orthorhombic PtSeO4 (No. 63); evGW@r²SCAN; computed smallest valence-to-conduction band gap at the same k-point 1.572 eV